[PBEsol] ZrCoSi [Pnma]: formation energy = -0.94 eV/atom
[HSE06+D3] ZrSn3Se8 [P2/m], sheet, 2 layers: computed band gap = 0.79 eV